DFT results

K3PO3S [P21/m] by DFT-r2SCAN -> average volume per atom 19.2 A^3/atom